{"formula": "Sr₂AuRhO₆", "sg": "C2/m", "xc": "DFT (r2SCAN)", "mean Sr Bader volume [Å³]": 16.1, "mean Au Bader volume [Å³]": 18.1, "mean Rh Bader volume [Å³]": 10.6, "mean O Bader volume [Å³]": 12.9}